DFT results

CsPbCrCl<sub>6</sub> (space group P312, #149) by r2SCAN+U+rVV10 => size of the Cl NMR quadrupolar coupling C<sub>Q</sub> 20.4 MHz, highest Cl NQR frequency 11.1 MHz
Sc<sub>3</sub>Pd<sub>2</sub>In<sub>3</sub> (space group P-62m, #189) by DFT (r2SCAN) => size of the Pd NMR quadrupolar coupling C<sub>Q</sub> 145 MHz, highest Pd NQR frequency 43.4 MHz, V<sub>zz</sub> at the In nucleus -10.1 ×10²¹ V/m², EFG asymmetry parameter η at the In site 0.49, size of the In NMR quadrupolar coupling C<sub>Q</sub> 188 MHz, highest In NQR frequency 30.7 MHz
TaW2Mo (space group Imm2) by DFT (r2SCAN) => size of the Mo NMR quadrupolar coupling C<sub>Q</sub> 0.710 MHz, highest Mo NQR frequency 0.207 MHz
BiCuSnTe3 (space group P21/m) by r2SCAN+rVV10 => size of the Cu NMR quadrupolar coupling C<sub>Q</sub> 32.9 MHz, highest Cu NQR frequency 16.7 MHz, V<sub>zz</sub> at the Sn nucleus -4.19 ×10²¹ V/m², EFG asymmetry parameter η at the Sn site 0.36